r2SCAN-L run on Rh6TiAl (space group Pmm2) finished: DOS within ~0.4 eV of E_F = 0.998 states/eV per atom
HISS run on RhPt3Al4 (space group R3) finished: DOS within ~0.4 eV of E_F = 0.349 states/eV per atom
r2SCAN+SOC run on Au4In2SnSb (space group I4/mmm), Bi_Sn, 1 out of 4 finished: DOS within ~0.4 eV of E_F = 0.405 states/eV per atom
HSE06 run on NbCrN (space group P4/nmm) finished: DOS within ~0.4 eV of E_F = 0.297 states/eV per atom